Computed values

HISS gives MgCdZn2Te4 in P-42m a calculated Eg of 2.50 eV.